## hexagonal Rh₂Sr(10-10) slab (#194), 14.0 Å film
LDA results
remark: doubtful: it includes the strain energy of another functional's geometry
surface energy: 1.6 J/m2

## tetragonal Cu₈Pd(100) slab (#139), 7.6 Å film
PBEsol results
surface energy: 1.9 J/m2

## tetragonal Au₂MnMg (#123)
PBEsol results
formation energy: -0.3 eV/atom

## orthorhombic FeYO₃(100) slab (#62), 5.5 Å film
PBEsol results
density of states within about 0.2 eV of the Fermi level: 0.513 states/eV per atom
spin polarisation near the Fermi level: -63.26 %
largest spin moment on one atom: 2.630 μB